Computed values

We ran time-dependent r2SCAN on RuOs3Si4 (R3) and found that its main EELS peak energy (TDDFT) is 24.6 eV.
We ran r2SCAN+rVV10 on As₃SiTa₄(001) (#25) and found that its γ_surf is 2.33 J m-2.
When the (111̄) surface of zirconium titanate (ZrTiO₄) (#4) is calculated with r2SCAN+rVV10, the γ_surf is 1.27 J m-2.
When Hf₂O₂Sn (#139) is calculated with r2SCAN, the calculated Eg is 0.00 eV.
We ran AMSET without the carriers' screening of phonons (r2SCAN's bands fitted to HSE06's, with spin-orbit coupling) on AgBi₅S₈ (#12) (temperature: 600, bands: hse06, carriers: holes, doping: 19) and found that its thermoelectric power from AMSET for 10¹⁹ holes/cm³ at 600 K is 323 μV K⁻¹, its AMSET-calculated p-type power factor maximized over carrier concentration at 600 K is 5.2 μW/(cm K²), its maximum p-type power factor along the best axis at 600 K from AMSET is 6.8 μW/(cm K²), its thermoelectric power factor (PF) anisotropy ratio, best/worst axis, with hole doping optimized for the best axis (AMSET, T = 600 K) is 1.9 and its peak p-type ZT at 600 K with an assumed lattice thermal conductivity is 0.23.
When HfMo₂O₅ (#63) is calculated with r2SCAN+U, the formation energy from the elements is -2.54 eV/atom.
We ran r2SCAN on Al₄Ge₃Os₈Si₆ (#9) and found that its formation energy from the elements is -0.40 eV/atom.
When Al₃Hf₂Ir (#11) is calculated with r2SCAN, the ρ is 9.94 g/cm3, the energy above the lowest-energy combination of other phases is 103 meV atom⁻¹, the E_coh per atom is 5.79 eV/atom and the D(EF) is 0.61 per eV per atom.